DFT results

Q: What does r²SCAN+rVV10 give for monoclinic K15BaO(CN2)7(OH) (Cm)?
A: The theoretical density is 2.46 g/cc, the signed distance to the hull of all other phases (positive above) is 23 meV atom⁻¹ and the cohesive energy is 4.41 eV/atom.

Task: estimate the G₀W₀@r²SCAN result for orthorhombic MgK2O2 (Ibam).
Answer: calculated G₀W₀ gap 5.39 eV

Q: What does r2SCAN meta-GGA give for trigonal MnSiTe3 (P-31m)?
A: The theoretical density is 5.19 g/cc, the cohesive energy is 3.24 eV/atom and the DOS at the Fermi level is 0.447 per eV per atom.

Q: What does r2SCAN meta-GGA give for the (010) monoclinic Zn2PbAg3O6 surface (C2/m)?
A: The surface energy per unit area is 0.68 J/m².